Computed values

scalar-relativistic r2SCAN predicts that the isolated neutral He–Br diatomic system (positive sign corresponds to δ+ on Br, lowest electronic state obtained) has a dipole at 0.7 Å internuclear separation of 3.03 D, a dipole at 0.8 Å internuclear separation of 2.50 D, a dipole at 0.9 Å internuclear separation of 1.05 D, a dipole at 1 Å internuclear separation of -2.35 D, a dipole at 1.1 Å internuclear separation of -2.76 D and a dipole at 1.2 Å internuclear separation of -2.17 D.
ωB97M-V without VV10//ωB97X-D3(BJ) gives gaseous Si(OMe)2 (name: dimethoxosilicon) a net dipole moment of 1.70 D.
rev-vdW-DF2 predicts that gaseous Cu(C13H17N2)2 (C13H17N2 has SMILES CCN=C(C)C=C([N-]C)c1ccccc1) (from the crystal with space group P-1, 2 formula units per primitive cell) has a permanent electric dipole moment (μ) of 0.44 D and a mean Cu–N bond distance of 1.954 angstrom.
ωB97M-V without VV10//ωB97X-D3(BJ) gives gaseous Br2 (name: bromine) a net dipole moment of 0.00 D and a mean static electronic polarisability of 6.71 Å3.